Calculated properties

Formula  Space group  System  observed  Method  Result
tetragonal La₂Pt₄Al₃Si  P4̄m2  Pd_{Pt} defect (site 1 of 3), site fraction 1/16  -  hybrid DFT (HSE06)  substitution energy 0.40 eV
β-GaS  -  -  band gap = 2.5 eV  DFT (r2SCAN)  calculated widest gap near the Fermi level 1.944 eV; calculated gap between filled and empty levels 1.944 eV
LaCdGa2Al4  P4/mmm  -  -  DFT-PBEsol  bulk modulus 72 GPa
ε-Ti₂N  -  C_{N} defect, site fraction 1/8  -  DFT (r2SCAN)  density of states within about 0.4 eV of the Fermi level 0.478 states/eV per atom